r2SCAN+rVV10 gives the reaction Cl* + H* → HCl(g) (recombinative desorption) at neighbouring atoms of two dimers in one row (Si-Cl and Si-H) on Si (001) (2x1, otherwise H-covered, dimer partner of first atom: 1 Ga) (Ga with no H attached, in-plane cell area 2.36 nm2) a d(Cl–H) at the TS (bond formed) of 1.37 Å, a d(Si–H) at the TS (bond cleaved) of 2.16 Å, a d(Si–Cl) at the TS (bond cleaved) of 3.24 Å and a lower bound on ν_imag at the transition state of 149 cm⁻¹.
r2SCAN+rVV10 gives the reaction Cl* + H* → HCl(g) (recombinative desorption) at neighbouring atoms of two dimers in one row (Ge-Cl and Ge-H) on otherwise clean Si(001)-2×1, with its top three layers of Ge (periodic surface cell, 2.36 nm²) a d(Cl–H) at the TS (bond formed) of 1.41 Å, a d(Ge–H) at the TS (bond cleaved) of 2.09 Å, a d(Ge–Cl) at the TS (bond cleaved) of 2.60 Å and a lower bound on ν_imag at the transition state of 31 cm⁻¹.
r2SCAN+rVV10 gives the reaction Cl* + H* → HCl(g) (recombinative desorption) at facing atoms of two dimer rows (Si-Cl and Si-H) on clean Si(001)-(2×1) apart from the reaction site (periodic surface cell, 2.36 nm²) a d(Cl–H) at the TS (bond formed) of 1.41 Å, a d(Si–H) at the TS (bond cleaved) of 2.13 Å, a d(Si–Cl) at the TS (bond cleaved) of 2.76 Å and a lower bound on ν_imag at the transition state of 112 cm⁻¹.
r2SCAN+rVV10 gives the reaction Cl* + H* → HCl(g) (recombinative desorption) at the two atoms of one dimer (Ge-Cl and Ge-H) on clean Ge(001)-(2×1) apart from the reaction site (periodic surface cell, 2.56 nm²) a d(Cl–H) at the TS (bond formed) of 1.41 Å, a d(Ge–H) at the TS (bond cleaved) of 2.07 Å, a d(Ge–Cl) at the TS (bond cleaved) of 2.63 Å and a lower bound on ν_imag at the transition state of 111 cm⁻¹.